Simulation summary

* titanium-doped tetragonal-phase ZrO<sub>2</sub> (P42/nmc), doping level 37.5% of cation sites, stress-free, one quasi-random Zr20Ti12O64 cell: GGA-PBEsol (remark: the same calculation in r2SCAN+rVV10 missed its lab check; the tetragonal cell is distorted, and is tetragonal only on average) mean static permittivity (at fixed strain) 46.5, lowest principal static permittivity (at fixed strain) 23.2, middle principal static permittivity (at fixed strain) 51.6, highest principal static permittivity (at fixed strain) 64.8
* gas-phase dissociative ionization e⁻ + GaMe2F → GaMe2 + F⁺ + 2 e⁻: B2GP-PLYP-D3(BJ)//ωB97X-D3(BJ) (remark: not checked against measurements) thermochemical threshold energy at 0 K 23.20 eV